First-principles data

LAK on r2SCAN geometries gives an O atom (bonded to 1 In, 1 Ga and 1 Zn; 3.54 Å from the defect) at interstitial H (charge +1; as a hydroxyl; nearest metals Zn at 2.5 Å, Ga at 2.5 Å, Zn at 2.5 Å, Ga at 2.7 Å and Zn at 3.0 Å) in underdense amorphous InGaZnO4 of density 5.53 g/cm³ (remark: such values missed their lab check; a learned potential made the glass) a C_Q (e²qQ/h) of ¹⁷O of 5.12 MHz.